1. bare Ag(111) surface, ordered monolayer of the thiol C2H6S (R-SH → RS* + ½ H2, R = ethyl), 5.56 molecules/nm², 2 per cell: r2SCAN+rVV10 on rev-vdW-DF2 geometries (remark: not checked against measurements) φ (uncoated substrate) 4.53 eV
2. P21/c monoclinic phase of Hf0.5Zr0.5O2 with Ca dopants at 3.12% of cation sites and charge-neutralizing O vacancies at 1.56% of sites, in-plane lattice fixed to the polar phase's (111) plane at +3% biaxial strain, most stable orientation of this phase, one Zr16Hf15CaO63 special quasirandom structure: r2SCAN+rVV10 Ca effective coordination number 5.9, average bond distance of Ca to its bonded neighbors 2.288 angstrom, Hf effective coordination number 6.6, average bond distance of Hf to its bonded neighbors 2.127 angstrom, Zr effective coordination number 6.6, average bond distance of Zr to its bonded neighbors 2.141 angstrom
3. the gas-phase reaction Ir(hfac)(C2H4)2 → Ir(C2H4)2 + hfac, hfac: hexafluoroacetylacetonato: r2SCAN-D4//PBE0-D3(BJ) (remark: not checked against measurements) reaction enthalpy for bond cleavage at 298 K 395.1 kJ mol⁻¹
4. conversion of adsorbed CH3CC and adsorbed oxygen into adsorbed CH2CC and adsorbed OH on Ru(0001): r2SCAN+rVV10//rev-vdW-DF2 (remark: the same calculation in rev-vdW-DF2 missed its lab check) E_act vs. separately adsorbed reactants 1.61 eV
5. amorphous multicomponent oxide with In, Ga and Zn cations in a mole ratio of 2:2:1, Ga atom (bonded to 4 O; 3.50 Å from the defect) at interstitial H (charge -1; as a hydroxyl; nearest metals Zn at 2.4 Å, Zn at 2.5 Å, In at 2.8 Å, In at 2.9 Å and In at 2.9 Å): HSE06 on r2SCAN geometries (remark: such values missed their lab check; a learned potential made the glass; metals trap two of the electrons, and in HSE06 such forms are almost never as stable as charge +1; includes a lasting rearrangement of the glass) NQCC C_Q for Ga-71 -14.7 MHz
6. indium gallium oxide (amorphous, 1 In per 1 Ga), O atom (of those within 4 Å) whose 1s level changes most at an O vacancy holding one H (charge +1): r²SCAN (remark: such values missed their lab check; a learned potential made the glass; some sites include a lasting rearrangement of the glass) average absolute ¹⁷O quadrupole coupling constant C_Q for 12 sites 3.91 MHz, smallest absolute ¹⁷O NQCC (C_Q) of 12 oxygen sites 1.57 MHz, largest absolute ¹⁷O quadrupole coupling constant C_Q among 12 sites 6.05 MHz, standard deviation (1σ) of the magnitude of the ¹⁷O quadrupolar coupling constant C_Q over 12 sites 1.58 MHz
7. reaction LaFCl2(g) + e⁻ → LaFCl⁺(g) + Cl(g) + 2e⁻: PBE0-D3(BJ)//ωB97X-D3(BJ) (remark: not checked against measurements) thermochemical threshold at 0 K 11.07 eV
8. 4H-silicon carbide (space group P63mc, No. 186), (Ti_Si–N_i) defect complex, 4H polytype, charge -1, Cs symmetry, local vibrational mode: the highest of 4, an asymmetric C-N-Si stretch: r²SCAN Δω_harm (¹⁴N → ¹⁵N at the defect N) -29.6 cm-1, change in harmonic vibrational frequency when carbon-13 replaces one carbon-12 atom 1.38 Å from the defect's nitrogen -17.2 cm-1
9. Ni occupying an Al site at the coincidence-site-lattice Σ7 (321)[-111] symmetric tilt boundary in CsCl-type NiAl, substituting on the most open Al site, one antisite atom per 0.92 nm²: r²SCAN (remark: not checked against measurements) segregation energy relative to a substitutional site in bulk NiAl (negative = favorable segregation) -0.09 eV
10. Si-substituted ZrO2 (monoclinic, P21/c) with a Si cation fraction of 6.25%, in-plane lattice fixed to the polar phase's (111) plane at -2% biaxial strain, most stable orientation of this phase, one Zr30Si2O64 special quasirandom structure: r2SCAN+rVV10 (remark: the monoclinic phase is strongly distorted) Si effective coordination number 4.0, average bond distance of Si to its bonded neighbors 1.666 angstrom, Zr effective coordination number 6.2, average bond distance of Zr to its bonded neighbors 2.120 angstrom, O effective coordination number 2.9, average bond distance of O to its bonded neighbors 2.068 angstrom
11. AlAu (space group P21/m, No. 11), complex of one Al atom on an Au site and one Au vacancy, angle between the a and c axes of 92°: PBEsol + transition-state theory with r2SCAN vibrations (remark: the same calculation in r2SCAN missed its lab check on diffusion in compounds; a lower path may exist) lg D of the migrating defect in the [010] direction (b axis), D in cm² s⁻¹, 300 °C -10.3
12. pristine β-Si3N4(0001), intact adsorbed SiMe3Cl, coverage = 0.67/nm2: r2SCAN on r2SCAN+rVV10 geometries (remark: the surface is metastable, as it has a lower form; at best metastable, as a reacted form is lower) adsorbate-induced vacuum level shift relative to the adsorbate-free surface -1.08 eV
13. elementary step *BH → *B + *H on Ir(111): rev-vdW-DF2 (remark: not checked against measurements) reaction energy relative to isolated adsorbed species, without coadsorbate interactions 0.23 eV
14. the reaction MoN(PF3)2* → Mo(PF3)2* + N* on Mo/N-terminated β-Mo2N(001): RPBE//rev-vdW-DF2 (remark: this method puts whole depositions too far uphill) reaction energy relative to isolated adsorbed species, without coadsorbate interactions -0.12 eV
15. reaction ReO2H(g) + e⁻ → ReO2⁺(g) + H(g) + 2e⁻: B2GP-PLYP-D3(BJ)//ωB97X-D3(BJ) (remark: not checked against measurements; a ground state's spin is unsure) thermochemical threshold at 0 K 12.22 eV
16. amorphous gallium zinc oxide (Ga:Zn = 1:1 in atomic ratio) with interstitial hydrogen, number of atoms: 162, sample index: 1: HSE06 (remark: a learned potential made the glass; the activation energy is too high, to judge by measurements) migration energy for long-range transport measured from the global-minimum site, charge state +1 1.32 eV
17. gas-phase reaction e + NbF → F⁺ + Nb + 2e: r2SCAN-D4//ωB97X-D3(BJ) (remark: not checked against measurements) thermochemical threshold at 0 K 23.36 eV
18. gas-phase reaction Cu(acac)(CO) → Cu(acac) + CO, acac: acetylacetonato: ωB97M-V//PBE0-D3(BJ) (remark: this method missed its lab check) reaction enthalpy for bond cleavage at 298 K 136.2 kJ mol⁻¹, ΔG_rxn at 298 K and 1 bar 92 kJ mol⁻¹, ΔG_rxn at 500 K and 1 bar 61 kJ mol⁻¹, ΔG_rxn at 700 K and 1 bar 31 kJ mol⁻¹
19. layer of atomic O on the Si-terminated tetragonal WSi2(112) surface, O areal density 9.7 atoms nm⁻²: RPBE on rescaled rev-vdW-DF2 geometries (remark: the same calculation in rev-vdW-DF2 missed its lab check on pure metals; the layer reconstructs the surface, and other reconstructions may be lower) mean adsorption energy per O atom (O taken from gaseous H2O minus H2, negative if exothermic) -0.93 eV
20. m-zirconia, (Hf_Zr–H_i) defect complex, charge +1, C1 symmetry, local vibrational mode: the highest of 2, mainly a stretch of O-H: RPBE at r2SCAN's lattice harmonic wavenumber 3444 cm-1
21. reactant complex of the gas-phase reaction Mo(cyclo[CH2CHCHCHCHCHCH])(CO)2 + SiH3OH → MoH(cyclo[CH2CHCHCHCHCHCH])(OSiH3)(CO)2, singlet; second reactant: a molecular model of a lone silanol, in its smallest model; surface modeled: silica: r2SCAN-D4//ωB97X-D3(BJ) (remark: not checked against measurements) enthalpy change from the free reactants at 298 K -106.7 kJ mol⁻¹
22. OH-terminated amorphous SiO2 (4.1 OH nm⁻²), reaction OH* + PhCOOH → C7H5O2* + H2O (PhCOOH = benzoic acid), 1.45 nm² of surface per supercell: ωB97M-V//r2SCAN+rVV10 (remark: not checked against measurements; one patch of a glass that a learned potential made; the slab has a lower form) final-state energy with products adsorbed, relative to reactants at infinite separation -0.89 eV, net reaction energy with reactants and products at infinite separation -0.26 eV, byproduct desorption energy, E_des 0.63 eV
23. As dangling bond with one As, one Ga and one In back-bond near the Al2O3/As-terminated In0.5Ga0.5As(001) interface, 1.3 Å into the In0.5Ga0.5As from interface 1, the upper As-terminated (001) face of In0.5Ga0.5As against Al2O3, total charge 0, reaction: As-H + H2O → As-OH + H2: r²SCAN (remark: one path at one site in one model; an end point may not be fully relaxed; more than one step, with one saddle converged; not checked against measurements) barrier for the forward reaction 1.59 eV
24. N dopant at the O site of amorphous In-Zn-O with cation ratio In:Zn = 1:5, O site originally coordinated by three Zn at 1.90, 1.91 and 1.92 Å and one In at 2.30 Å: HSE06 (remark: a learned potential made the glass; not checked against measurements, and a related check on crystals missed; the RPA puts such levels lower in energy; one site in one model; may include the glass's own relaxation) (-1/+1) level's depth below the conduction band minimum 0.87 eV
25. indium arsenide (InAs) (space group F-43m, No. 216), Mg_In at the (111) CTB, rotation twin, q = -1: r²SCAN Bader charge of Mg at the site nearest the fault plane 1.60 e, nearest-neighbour distance of Mg at the site closest to the fault plane 2.601 angstrom, Bader charge of Mg far from the fault 1.60 e, Mg nearest-neighbour distance far from the fault plane 2.599 angstrom
26. m-phase HfO2 (P21/c) containing lutetium at 3.12% and tantalum at 3.12% of all cations, 0 GPa, Hf30LuTaO64 quasirandom supercell, single configuration: r2SCAN+rVV10 monoclinic β angle 99.3 degrees, cell volume divided by the number of cation sites 34.27 Å^3
27. cubic zinc telluride, C_Te: r2SCAN+rVV10 number of unpaired electrons (q = 0) 0.0, number of unpaired electrons (q = -1) 1, number of unpaired electrons (q = -2) 0.0, C site-projected magnetic moment inside the PAW augmentation sphere, defect charge -1 0.08 Bohr magnetons
28. CH3OH* dissociation to CH2OH* and H* on the Mo(110) surface at a Cp precoverage of 2.3 nm⁻², slab area 1.75 × 10⁻¹⁴ cm² per cell: optB88-vdW//rev-vdW-DF2 (remark: the same calculation in rev-vdW-DF2 missed its lab check on clean surfaces' barriers; any barrier to entering the layer is left out) Ea,app (from the gas-phase reactant) 0.04 eV
29. Te + Tl system (two neutral atoms in free space), lowest state found, V(r)/(Z_1Z_2e²/4πε_0r): scalar-relativistic r2SCAN (remark: not checked against measurements; lacks spin-orbit coupling, which matters here) V(r)/[Z₁Z₂e²/(4πε₀r)] at a separation of 1.2 Å 0.00296, V(r)/[Z₁Z₂e²/(4πε₀r)] at a separation of 1.3 Å 0.00208, V(r)/[Z₁Z₂e²/(4πε₀r)] at a separation of 1.4 Å 0.00146, V(r)/[Z₁Z₂e²/(4πε₀r)] at a separation of 1.5 Å 0.00102, V(r)/[Z₁Z₂e²/(4πε₀r)] at a separation of 1.6 Å 0.000701, V(r)/[Z₁Z₂e²/(4πε₀r)] at a separation of 1.8 Å 0.000302
30. gaseous WH4, name: tungsten tetrahydride: ωB97M-V//ωB97X-D3(BJ) W 5d character of the vertically ionized orbital 99 %, RMS radius of the orbital vacated by vertical ionization 1.2 angstrom
31. the gas-phase reaction IrO2 → Ir + O2: transition-state theory on PBE0-D3(BJ) with Lindemann falloff (remark: the same calculation in ωB97M-V missed its lab check on main-group rates) log10 k (s⁻¹) at 300 °C in 100 Pa N2 -30.5
32. gaseous SnMe(OH), name: hydroxo(methyl)tin: ωB97X-D3(BJ) zero point energy (ZPE) 1.315 eV, maximum harmonic vibrational wavenumber 3895 cm-1